Simulation summary

Calculations on TaWS3Se (space group P3m1) with r2SCAN+D3(BJ) yield a bulk modulus B of 58 GPa. With HSE06, we obtain for Hf3GeO8 (space group I-42m) (on the lattice of Hf3SiO8) a bulk modulus B of 251 GPa. With PET-OMat-S (machine-learned potential), we obtain for trigonal LiSmAg<sub>2</sub>P<sub>2</sub> (space group #164) a bulk modulus B of 78 GPa. Calculations on Mg2Sc2Au (space group I4/mmm) with PBEsol yield a bulk modulus B of 60 GPa. Calculations on monoclinic In<sub>4</sub>HgSe<sub>3</sub> (space group #13) with PET-MAD-S 1.6 (machine-learned potential) yield a bulk modulus B of 41 GPa. Calculations on orthorhombic NbMo<sub>2</sub>Ge<sub>2</sub>Si<sub>4</sub> (space group #42) with r2SCAN yield a bulk modulus B of 190 GPa. With HSE06, we obtain for orthorhombic YGeSi (space group #63) a bulk modulus B of 82 GPa. With PET-OMat-S (machine-learned potential), we obtain for Ni a bulk modulus B of 207 GPa. Measurements on it find a bulk modulus of 180 GPa (fcc, approximate value).